monoclinic Hf3In4Ti2 (C2/m) by r2SCAN => nearest neighbours (Ti–In) 2.97 Å, nearest neighbours (Hf–In) 3.02 Å, nearest neighbours (Hf–Ti) 3.02 Å
triclinic B4Be3Li6O12 (P-1) by r2SCAN => nearest neighbours (B–O) 1.37 Å, nearest neighbours (Be–O) 1.61 Å, nearest neighbours (Li–O) 1.88 Å
tetragonal Na4PbS4 (P-42_1c) by r2SCAN => nearest neighbours (Pb–S) 2.51 Å, nearest neighbours (Na–S) 2.80 Å
rhombohedral Mn2SeTe2 (R-3m) by r²SCAN+rVV10 => nearest neighbours (Mn–Se) 2.71 Å, nearest neighbours (Mn–Te) 2.71 Å